Task: estimate the r2SCAN meta-GGA result for an O atom (bonded to 1 In, 1 Ga and 1 Zn; to 1 In, 1 Ga and 2 Zn without the defect; 3.47 Å from the defect) at an O vacancy holding one H (charge +1; as H on metal; the missing O was bonded to 1 In and 2 Zn; nearest metals Zn at 1.8 Å, In at 2.2 Å, Zn at 2.3 Å, In at 2.8 Å and Ga at 3.1 Å) in amorphous InGaZnO4 (cooled at 270 K/ps) (remark: not checked against measurements; a learned potential made the glass; includes a lasting rearrangement of the glass; without the cell's charged background, about 0.2 eV higher per unit of positive charge; with the core hole its sign may differ).
Answer: initial-state O 1s binding-energy shift (relative to its element's mean in the defect-free film) -0.03 eV and initial-state O 1s binding-energy shift (relative to the same atom without the defect) 0.03 eV